Task: estimate the PBEsol+SOC result for LaNi5Al2 in I4/mmm.
Answer: density of states within about 0.2 eV of the Fermi level 0.427 states/eV per atom

Task: estimate the WC result for Li7TaO6 in R3 (+1.2% uniaxial strain along [0001]).
Answer: volume 9 Å³/atom

Task: estimate the BLYP result for NaRuF6 in R-3 (+1% (0001) biaxial strain) (remark: doubtful: the cell may not be fully relaxed; without LO-TO splitting).
Answer: highest zone-center phonon 617 cm-1

Q: What does DFT (PBEsol) give for TiSiTa2C4 in P2/m (on the lattice of TiAlTa2C4)?
A: The resistivity at 300 K is 23 μΩ cm.

Q: What does DFT (PBEsol) give for SrFePtP2 in I-4m2?
A: The density of states within about 0.2 eV of the Fermi level is 0.591 states/eV per atom, the shear modulus (Hill average) is 45.27 GPa, the Young's modulus (Hill average) is 117.7 GPa, the elastic constant C11 is 204.7 GPa, the elastic constant C12 is 84.36 GPa and the elastic constant C13 is 62.89 GPa.

Q: What does hybrid DFT (HSE06) give for BaGa2Se2Te2 in Cccm?
A: The formation energy is -1.1 eV/atom.

Q: What does hybrid DFT (HSE06) give for CuTi2As3 in P-4m2?
A: The volume is 16 Å³/atom.

Task: estimate the DFT (PBEsol) result for Cs2AgAs in Cmcm (remark: doubtful).
Answer: electron effective mass 0.37 m_e

Q: What does hybrid DFT (HSE06) give for ordered AlP0.25As0.25Sb0.5 in Amm2?
A: The calculated smallest direct gap is 1.296 eV.

Q: What does HSE03 give for Si7C in Pmm2 (-1.6% uniaxial deformation along [100])?
A: The calculated band gap is 0.0 eV.

Q: What does DFT (r2SCAN) give for ordered Ba0.5Sr0.5Ta2O6 in P2/m?
A: The volume is 14 Å³/atom.

Q: What does r2SCAN+D3(BJ) give for CoV2S6 in C2/m (remark: without LO-TO splitting)?
A: The highest zone-center phonon is 433 cm-1.

Task: estimate the DFT (r2SCAN) result for Y3Au2In in P4/mmm.
Answer: density of states within about 0.4 eV of the Fermi level 0.597 states/eV per atom and highest zone-centre vibration of the computed cell 174.7 cm⁻¹

Q: What does N12 give for Ir5CuAl4 in P4/mmm?
A: The calculated band gap is 0.0 eV.

Task: estimate the PET-OMat-S (machine-learned potential) result for Hf2Nb2Cu in I4/mmm.
Answer: volume 18 Å³/atom

Task: estimate the r2SCAN+rVV10 result for RuNiCu in I4mm.
Answer: volume 12 Å³/atom

Q: What does hybrid DFT (HSE06) give for Ti3N in R-3c?
A: The density of states within about 0.2 eV of the Fermi level is 0.513 states/eV per atom, the shear modulus (Hill average) is 97.00 GPa, the Young's modulus (Hill average) is 246.2 GPa, the elastic constant C11 is 309.5 GPa, the elastic constant C12 is 112.0 GPa and the elastic constant C13 is 107.4 GPa.

Task: estimate the SCAN result for Zr3Pd4P4 in I-42m.
Answer: density of states within about 0.4 eV of the Fermi level 0.272 states/eV per atom

Task: estimate the DFT (PBEsol) result for ordered MgAs0.5P3.5 in P1.
Answer: lattice constant a 5.103 Å, lattice constant b 5.163 Å, lattice constant c 7.592 Å, density 2.858 g/cm³ and mean distance to the nearest neighbour 2.279 Å

Task: estimate the r2SCAN+D3(BJ) result for ordered PtS0.75Se1.25 in P3m1 ((0001) biaxial strain, ε_∥ = +3%, ε_⊥ = 0) (remark: without LO-TO splitting).
Answer: highest zone-center phonon 306 cm-1

Task: estimate the DFT (r2SCAN) result for RbTlIn2Cl4 in P2/m.
Answer: formation energy -1.3 eV/atom

Task: estimate the DFT (PBEsol) result for YIn2GaN4 in Pm.
Answer: electron effective mass 0.12 m_e

Q: What does PBEsol+DMFT give for LiRuF6 in R-3?
A: The largest lasting moment of a d shell in the paramagnet is 2.620 μB and the largest instantaneous moment of a d shell is 2.848 μB.

Q: What does DFT (PBEsol) give for BaPt2As2 in I4/mmm?
A: The volume is 21 Å³/atom.